compound, system, method, remark, result
β-Si3N4(0001) with 6.0 NH2 and 6.0 NH per nm², "band of the C-H stretch of CH3 bonded to N (one mode per cell) at the reacting site before the step N-Hf(NH2)(NEtMe)2* + NH3 → N-Hf(NH2)2(NEtMe)* + HNEtMe (earlier: Hf(NEtMe)4 binds at N-H and loses NEtMe as HNEtMe, then NH3 replaces the grafted group's NEtMe with NH2, releasing HNEtMe), 1.5 nm² cell", r²SCAN+rVV10, -, mean length of the stretching bonds 1.093 Å; Cartesian force constant between the bond's two atoms (along the bond) 29.5 eV/Å²
adsorbate-free Si(100) with tilted dimers in a p(2×2) arrangement, "band of the antisymmetric Si-C stretch of CH3 bonded to Si (mixed with the rock of CH3 bonded to Si; the higher in wavenumber of 2 such; one mode per cell) at the reacting site after the step SiMe3Cl → SiMe3* + Cl*, 1.2 nm² cell", PBEsol, the product may have lower forms, mean length of the stretching bonds 1.874 Å
"hydroxylated α-cristobalite SiO2(101) (single silanols, 4.9 OH/nm²)", "band of the symmetric C-H stretch of CH2 bonded to C and N (mixed with the symmetric C-H stretch of CH3 bonded to C; 2 modes per cell) at the reacting site after the step O-SiMe3* + SiH2(NEt2)2 → O-SiH2(NEt2)* + SiMe3(NEt2) (earlier: SiMe3(NMe2) binds at O-H and loses NMe2 as HNMe2), 1.6 nm² cell", PBEsol, the product may have lower forms, mean length of the stretching bonds 1.108 Å
bare (0001)-oriented Ru, "band of the symmetric N-C stretch of CH3 bonded to N (5 modes per cell) at the reacting site after the step Ta(NMe2)5 → Ta(NMe2)4* + NMe2*, 1.0 nm² cell", PBEsol, another conformer than in r2SCAN+rVV10; the product may have lower forms, mean length of the stretching bonds 1.452 Å
amorphous InGaZnO4 surface model (OH coverage = 6.9 nm⁻²), "band of the Si-H stretch of SiH3 bonded to O (the 2nd highest in wavenumber of 3 such; one mode per cell) at the reacting site before the step O-SiH3* + H2O → O-SiH2(OH)* + H2 (earlier: SiH3(NiPr2) binds at O-H and loses NiPr2 as HNiPr2), 1.2 nm² cell", r²SCAN+rVV10, "one small patch, and a learned potential made the glass", mean length of the stretching bonds 1.493 Å; Cartesian force constant between the bond's two atoms (along the bond) 15.6 eV/Å²